The etch step (*O)3Si(OCH3) + H2O(g) → (*O)2Si(OCH3)(OH) + *OH (H2O breaking the Si-O back bond) on low-cristobalite SiO2(101) with 4.9 OCH3 per square nanometre (1.63 nm² cell) was studied in HSE06-D3(BJ)//r2SCAN+rVV10 with a ωB97M-V cluster correction (remark: r2SCAN+rVV10 missed its lab check on barriers), where its E_act (adsorbed reactants → TS) equals 1.83 eV, its TS energy relative to isolated reactants equals 1.45 eV and its reverse barrier height equals 1.13 eV.